First-principles data

| Formula | Space group | Functional | Remark | Result |
|---|---|---|---|---|
| Pd3Ni5Ge4 | Pm | SCAN+rVV10 | - | density of electronic states g(E) within roughly 0.4 eV on either side of the Fermi level 0.483 states/eV per atom |
| hexagonal perovskite Ba5Ta4O15 | - | optB88-vdW | doubtful: it includes the strain energy of another functional's geometry | E_form -3.38 eV/atom |